At the DFT-PBE level, rhombohedral Pb4SnSe3Te2 in R3m (remark: doubtful) shows an effective mass of electrons of 0.13 mₑ.
According to LDA (VWN), r-BN in R3m has an effective mass of electrons of 0.50 mₑ.
At the DFT-PBE level, AlGe2TaO8 in I-4m2 shows an effective mass of electrons of 0.41 mₑ.
According to DFT-PBEsol, cubic NaLi3I4 in Pm-3m has an effective mass of electrons of 0.29 mₑ.
According to DFT (LDA), a 2D sheet of 2H-WSSe in P63mc (N = 3 layers) has an effective mass of electrons of 0.59 mₑ.
At the DFT-PBE level, orthorhombic BaSrZr2O6 in Cmcm shows an effective mass of electrons of 0.61 mₑ.
At the r2SCAN+rVV10 level, a 2D sheet of rhombohedral SnHfO3 in R-3 (N = 2 layers) shows an effective mass of electrons of 0.87 mₑ.
At the DFT-PBEsol level, Y4O3S3 in Pm shows an effective mass of electrons of 0.96 mₑ.
At the DFT-PBEsol level, monoclinic Al5InP4As2 in Cm (remark: doubtful) shows an effective mass of electrons of 0.34 mₑ.
At the DFT-PBEsol level, chalcopyrite AgAlSe2 in I-42d shows an effective mass of electrons of 0.12 mₑ.
At the PW91 level, cubic NaLiZn3Te4 in P-43m shows an effective mass of electrons of 0.12 mₑ.
According to DFT-r2SCAN, monoclinic Ta2NbVO10 in Pm (remark: doubtful) has an effective mass of electrons of 2.04 mₑ.